DFT results

HfS5SeSn2, P_S (site 3 of 5) in a sheet, x_P = 10%
functional: HSE06
remark: doubtful: the k-mesh, or the interpolation on it, may be too coarse
computed widest gap in the density of states around E_F: 1.129 eV
net spin magnetisation per cell: 0.000 Bohr magnetons
largest local magnetic moment (spin contribution): 0.016 Bohr magnetons

Ge2SnTe3 in Cm, neutral V_Te (site 3 of 3), 24-site supercell, all Δμ = 0 relative to the elemental phases
functional: PBE
E_f: 2.08 eV